Calculated properties

BeZnPb2As4 [P1] by PET-MAD-S 1.6 (machine-learned potential) => formation energy per atom -0.10 eV/atom
Ga₄Au₃PdBa₂ [No. 115] by r²SCAN => formation energy per atom -0.66 eV/atom
Ge₂MgS₂Te [No. 164] by HSE06 (remark: doubtful: it includes the strain energy of another functional's geometry) => formation energy per atom -0.48 eV/atom
AlFe₂Ta [No. 123] by PET-OMat-S (machine-learned potential) => formation energy per atom -0.35 eV/atom
BiLu₃O₆ [No. 148] by GGA-PBEsol => formation energy per atom -2.96 eV/atom
Al2TeS4 [C2/m] by PET-OMat-S+D3(BJ) (machine-learned potential) => formation energy per atom -0.81 eV/atom
C₈H₇AsO₂ [No. 4] by LDA (remark: doubtful: it includes the strain energy of another functional's geometry) => formation energy per atom -0.11 eV/atom
ordered Mg₀.₂₅Cd₀.₇₅Se [No. 12] by GGA-PBEsol => formation energy per atom -0.65 eV/atom
MgGeTeO₆ [No. 149] by r²SCAN => formation energy per atom -1.85 eV/atom
Li₆W [No. 225] by PET-OMAD-S (machine-learned potential) => formation energy per atom 0.78 eV/atom
Li2AgAuP4 [P1] by GGA-PBEsol => formation energy per atom -0.31 eV/atom
alpha-Nb₂C [No. 62] by AM05 (remark: doubtful: it includes the strain energy of another functional's geometry) => formation energy per atom -0.56 eV/atom [lab value: Nb2C (phase not stated): formation enthalpy -45.4 kcal/mol, or -0.656 eV/atom (298 K)]
MoFePb₂O₆ [No. 87] by GGA-PBEsol => formation energy per atom -1.54 eV/atom
ordered Sr₀.₅Ca₀.₅MoO₄ [No. 82] by RPA@r²SCAN => formation energy per atom -2.64 eV/atom
InCuCoSb [No. 10] by HSE06 (remark: doubtful: it includes the strain energy of another functional's geometry) => formation energy per atom 0.11 eV/atom
Ga₂AlIn₃N₃Sb₃ [No. 157] by r²SCAN => formation energy per atom -0.02 eV/atom
Hf4GaGeSi2 [P-6m2] by PET-MAD-S 1.6 (machine-learned potential) => formation energy per atom -0.50 eV/atom
GaV₂C [No. 166] by r²SCAN => formation energy per atom -0.54 eV/atom
TiMnCo4 [F-43m] by LDA => formation energy per atom -0.13 eV/atom
SnScO [No. 129] by GGA-PBEsol => formation energy per atom -2.14 eV/atom
TiNb₂Sr₃O₉ [No. 164] by MACE-MPA-0 (machine-learned potential) => formation energy per atom -3.05 eV/atom
Al₃Mn₂Os [No. 123] by SevenNet-0 (machine-learned potential) => formation energy per atom -0.34 eV/atom
InPt₂Cr [No. 123] by AM05 (remark: doubtful: it includes the strain energy of another functional's geometry) => formation energy per atom -0.20 eV/atom
Ti₄Ge₂SnPb [No. 10] by MACE-MPA-0 (machine-learned potential) => formation energy per atom -0.24 eV/atom